hybrid DFT (HSE06) gives a vacancy of Zn next to interstitial H in wurtzite ZnO (P63mc) (charge 0, spin 1/2, about C1 symmetry, nucleus: O with 3 Zn at 2.00 to 2.01 Å, with the most spin) an oxygen-17 hyperfine interaction tensor eigenvalue closest to zero of 69.8 MHz, an intermediate-magnitude principal value of the ¹⁷O hyperfine tensor of 70.1 MHz, a ¹⁷O principal hyperfine coupling constant (largest in magnitude) of -299 MHz and a core-polarisation term of the isotropic ¹⁷O HFCC of 106 MHz.
RPBE ΔSCF on r2SCAN+rVV10 geometries predicts that a surface Ru atom (bonded to 9 Ru, and to N of the adsorbate; 0.1 Å above the adsorbate-free surface's top heavy atom; one of 2 alike) beside intact adsorbed Hf(NMe2)4 on bare Ru(0001) surface (coverage 0.99 × 10¹⁴ cm⁻²) (remark: its lab check passed, but had no case like this) has a binding energy of the Ru 3d5/2 photoemission line (zero at the Fermi level, calibrated using one measured line) of 279.79 eV and a ruthenium 3d5/2 core-electron binding energy shift (ΔCEBE) from the same level in the substrate of -0.21 eV.
a collision-limit estimate on r2SCAN-D4//PBE0-D3(BJ) predicts that the gas-phase reaction InMe2(iPr-amd) → InMe2 + iPr-amd (iPr-amd: N,N'-diisopropylacetamidinato) (remark: not checked against measurements) has a maximum possible log10 k∞ at 200 °C, k∞ in s⁻¹ of -17.1, a maximum possible log10 k∞ at 300 °C, k∞ in s⁻¹ of -10.5 and a maximum possible log10 k∞ at 400 °C, k∞ in s⁻¹ of -5.8.
r2SCAN+rVV10 gives layered hexagonal phase of AlN containing calcium at 8.33% and vanadium at 4.17% of the cation sites, constrained to stay flat (fully relaxed Al42Ca4V2N48 supercell, one special quasi-random structure) (remark: not checked against measurements) a lattice parameter a of 3.343 angstrom and a unit-cell parameter c of 4.224 angstrom.
DFT (r2SCAN) gives antipolar orthorhombic (Pbca) Hf0.5Zr0.5O2 with Mo on 12.5% of the cation sites and charge-compensating vacancies on 6.25% of the cation sites (fully relaxed Zr14Hf12Mo4O64 supercell, one special quasi-random structure) (remark: not checked against measurements) an energy relative to the polar orthorhombic Pca2_1 phase of 20.5 meV per formula unit.
transition-state theory on ωB97M-V//r2SCAN+rVV10 predicts that the reaction O-H* + SiMe3(NEt2) → O-SiMe3* + HNEt2 (SiMe3(NEt2) = (diethylamino)trimethylsilane) on a-SiO2 with an OH site density of 4.1 sites/nm² (1.45 nm² surface unit cell, gas-phase pressure of 10 Pa) (remark: r2SCAN+rVV10 missed its lab check on sticking probabilities; one patch of a glass that a learned potential made; the adsorbed and transition states count from slightly different forms of the surface; the reference surface relaxed to a lower form; the slab has a lower form) has a base-10 logarithm of the per-site net rate in s⁻¹ at 150 °C, assuming no competing reactions of 3.2, a base-10 logarithm of the per-site net rate in s⁻¹ at 250 °C, assuming no competing reactions of 2.0, a base-10 logarithm of the per-site net rate in s⁻¹ at 350 °C, assuming no competing reactions of 1.2 and a base-10 logarithm of the per-site net rate in s⁻¹ at 450 °C, assuming no competing reactions of 0.6.
HSE06//r2SCAN+rVV10 gives the removal of one surface atom as ZnF2(g) on OH-terminated a-InGaZnO4 with 1.7 HF/nm² adsorbed (rearranged structure) (A = 1.16 nm² per surface cell) (remark: not checked against measurements; a rebuilt layer, which a real surface needn't reach; an upper bound; one patch of a glass that a learned potential made) a removal energy of the most easily removed site found, with surface species providing any ligands of 3.77 eV.
rev-vdW-DF2 predicts that the band of the symmetric N-H stretch of weakly hydrogen-bonded NH2 bonded to Si (4 modes per cell) at the reacting site before the step N-H* + Hf(MeCp)2Me(OMe) → N-Hf(MeCp)2(OMe)* + CH4 on β-Si3N4(0001) with 6.0 NH2 and 6.0 NH per nm² (1.5 nm² cell) has a d_avg of the bonds involved in the stretching mode of 1.021 angstrom.
r2SCAN+rVV10 predicts that a zero-bias junction of FE HfO2(001) (Pca2_1) with B-terminated ZrB2(0001) on both sides (8-cation-plane slab, ZrB2 of AlB2 type strained in plane to fit the ferroelectric, abrupt interfaces, no domain walls, P taken relative to the cubic CaF2-type phase, planes counted from the interface where P points into the film) (remark: not checked against measurements) has a plane-resolved DOS at E = E_F in cation plane no. 1 of 0.045 per eV per cation, a plane-resolved DOS at E = E_F in cation plane no. 2 of 0.0016 per eV per cation, a plane-resolved DOS at E = E_F in cation plane no. 3 of 9.1e-05 per eV per cation, a plane-resolved DOS at E = E_F in cation plane no. 4 of 1e-05 per eV per cation, a plane-resolved DOS at E = E_F in cation plane no. 5 of 2e-05 per eV per cation and a plane-resolved DOS at E = E_F in cation plane no. 6 of 0.00024 per eV per cation.
rev-vdW-DF2 predicts that Mo(CH3) on Mo(110) has a shortest molybdenum-molybdenum bond from adsorbate to surface of 2.42 angstrom, a smallest bond length between C of the adsorbate and Mo of the surface of 2.43 angstrom, an intra-adsorbate Mo–C bond length of 2.19 angstrom and a longest C-H bond length in the adsorbate of 1.13 angstrom.
CCSD(T)//ωB97X-D3(BJ) predicts that the gas-phase DEA reaction TaF4Cl + e⁻ → TaF4 + Cl⁻ (remark: not checked against measurements) has a minimum energy thermochemically required for the reaction at 0 K of 0.73 eV.
PBEsol on r2SCAN geometries predicts that interstitial Ir in amorphous TaC (relaxed from the largest voids, site-averaged) (remark: not checked against measurements; a learned potential made the glass; the glass settled further at some sites) has a solution energy with respect to elemental bulk Ir of -1.10 eV.
hybrid DFT (HSE06) gives a complex of interstitial oxygen and silicon replacing indium in c-In2O3 (lowest-energy configuration for each charge state) (remark: not checked against measurements) a ΔV_rel (q = +2, E_F = E_V) of -2.4 Å3 and a ΔV_rel (q = +2, E_F = E_C) of 9.5 Å3.
r2SCAN on r2SCAN+rVV10 geometries gives a c-ZrO2 (100) slab in vacuum (Fm-3m, 6 cation layers) (adsorbate-free, no symmetry breaking allowed) (remark: not checked against measurements; keeps its phase only while its symmetry is held) a surface formation energy (mean of both faces) of 2.41 J m⁻², an E_rel (reference: bulk monoclinic P21/c) of 814.3 meV per cation and a vacuum-level difference ΔE_vac between the two sides (absolute value) of 0.00 eV.
HSE06 on r2SCAN geometries gives silver diffusing by the vacancy mechanism in W2C (P-31m) (substituting for W, as a complex with a vacant W site) (remark: not checked against measurements; a hybrid on so coarse a k-mesh is unreliable in a metal; activation energies built on it missed their lab check) a migration energy along [001] of 3.38 eV.
ωB97M-V//ωB97X-D3(BJ) gives the gas-phase dissociation TaCl4(dmae)⁺ → TaCl3(dmae)⁺ + Cl (dmae: 2-dimethylaminoethoxo) (remark: not checked against measurements) a reaction energy for dissociation at 0 K of 0.63 eV.
ωB97X-D3(BJ) gives gaseous SBr2⁻ (doublet, anion of: sulfur dibromide) a net Hirshfeld charge on the S atom of -0.22 e, a Hirshfeld q_min(Br) of -0.40 e, a Hirshfeld charge of the most positive bromine atom of -0.39 e, a S Hirshfeld spin population of 0.60 and a Hirshfeld N_α − N_β for each Br atom of 0.20.
r2SCAN+rVV10 gives a free-standing (110) film of 8 cation layers cut from zinc blende (F-43m) AlN (4.4 x 4.4 x 4.4 Å reference cell for hkl, uncovered surfaces) (remark: not checked against measurements; the k-mesh can miss a band edge) an ionisation energy (mean of both faces) of 5.87 eV, an electron affinity χ (two-surface average) of 2.67 eV and a calculated bandgap (counting any surface states) of 3.20 eV.
r2SCAN-D4//ωB97X-D3(BJ) gives the reaction GaHI2(g) + e⁻ → GaHI⁺(g) + I(g) + 2e⁻ (remark: not checked against measurements) a minimum energy thermochemically required for the reaction at 0 K of 10.31 eV.
rev-vdW-DF2//r2SCAN+rVV10 predicts that the reaction O(surface) + 2 HBr(g) → 2 Br(surface) + H2O(g) on initially clean m-HfO2(-111) after O → 2 Br exchange at 6.9 O sites per nm² (A = 1.31 nm² per surface cell) (remark: not checked against measurements; a rebuilt layer, which a real surface needn't reach) has an average ΔE of reaction over the coverage range from zero to the present coverage of -0.48 eV and a mean energy of reaction for raising the coverage from 5.3 per nm² to this value of 0.53 eV.
DFT (r2SCAN) predicts that Lu5Tl3 (P63/mcm) (r2SCAN structure) has an average carrier speed at the Fermi level of 2.22 ×10⁵ m/s.
r2SCAN+rVV10 gives the reaction Al-O + HCl → Al-Cl + H-O of one molecule with one Al-O bond in amorphous Al2O3 (at one 1.83 Å bond picked as typical, with the attacked Al bonded to 5 O, and the leaving O to 3 Al at angles of 98° and 107° to the bond, in the product) (remark: a learned potential made the glass; other bonds change too; the molecule falls apart with no barrier; the attacked bond doesn't fully break) a Bader atomic charge Q of the attacked aluminum centre of 2.51 e, a leaving O Bader charge of -1.53 e, a Bader charge on the Cl atom of the molecule of -0.86 e and an AIM charge on the hydrogen atom being transferred of 0.64 e.
DFT (r2SCAN) gives hafnium-on-aluminum-site plus aluminum monovacancy pair in HfAl (Cmcm) (remark: this method missed its lab check on diffusion in compounds; uses lower magnetic states in which it wasn't relaxed) a migration barrier along the a axis of 1.43 eV, an activation energy for diffusion along a (formation + migration), stoichiometric crystal at 300 °C of 4.81 eV, a migration energy E_m (∥ c) of 0.95 eV and a Q∥c (formation plus migration), stoichiometric crystal at 300 °C of 4.33 eV.
optB88-vdW//PBE0-D3(BJ) predicts that the gas-phase reaction Al(CH3CH(CH2)CH3)2(CH2CHCH2) → Al(CH3CH(CH2)CH3)(CH2CHCH2)(CH3CHCH2) + CH3 (remark: not checked against measurements) has an enthalpy of reaction at 298 K of 303.2 kJ/mol.